First-principles data

formula; space group; theory; ħω_p [eV]; root mean square (RMS) electron velocity on the Fermi surface [×10⁵ m/s]; electrical resistivity times electron MFP [×10⁻¹⁶ Ω m²]; minimum plasma frequency [eV]; largest principal plasma frequency [eV]; ρλ product along the best axis [×10⁻¹⁶ Ω m²]
La2Ge3Si; Imm2, orthorhombic; r2SCAN; 4.44; 6.39; 17.2; 4.11; 4.91; 15.2
ZrPd15Bi4; P4/mmm, tetragonal; r2SCAN; 3.11; 2.74; 16.9; 2.39; 3.41; 14.1